Calculated properties

[PBEsol] α-cristobalite SiO2(101) surface with 4.9 single silanol groups per nm², band of the O-H stretch of hydrogen-bonded OH bonded to Si (the higher in wavenumber of 2 such; one mode per cell) at the reacting site after the step Ru(chd)(CO)3 → Ru(chd)(CO)2* + CO (chd = 1,3-cyclohexadiene), slab model with a cell area of 1.6 nm² (remark: not checked against measurements; the product may have lower forms): IR intensity per cell from the dynamic dipole normal to the surface = 110 km/mol